Compound  Symmetry  System  Method  Remark  Result
tantalum niobium nitride (TaNb3N4)  #25  C_{i}^{0} defect, 32-site supercell  DFT-LDA  -  largest host-atom relaxation distance 0.735 Å
C49 titanium disilicide  #63  V_{Ti}^{0} defect, 30-atom cell, Si-rich growth conditions  LAK  doubtful: it includes the strain energy of another functional's geometry  E_f 1.51 eV
tungsten molybdenum sulfide (WMoS4)  #187  Bi_{Mo} defect, substituted fraction x = 1/4  MACE-MPA-0 (machine-learned potential)  doubtful: it includes the strain energy of another functional's geometry  substitutional energy 6.27 eV
scandium vanadium carbide (ScVC2)  #166  (10-10) face, 4.4 Å thick film  PET-OMat-S (machine-learned potential)  -  surface energy σ 2.66 J/m^2
GeSi3  R3m  (11-20) surface, 7.8 Å film, hydrogen-capped  rev-vdW-DF2  -  electron affinity χ 3.64 eV
FeAl6 intermetallic  #63  O_{i}^{0} defect, 28-atom cell, Al-rich growth conditions  revTPSS  doubtful: it includes the strain energy of another functional's geometry  E_f -2.18 eV
Al2NP  R3m  neutral H interstitial, 28-atom cell, from the pure elements  vdW-DF-C09  doubtful: it includes the strain energy of another functional's geometry  E_f 0.98 eV
orthorhombic TiNiSi  -  Sn_{Si} defect, substituted fraction x = 1/8  r2SCAN meta-GGA  doubtful: it includes the strain energy of another functional's geometry  substitutional energy 2.03 eV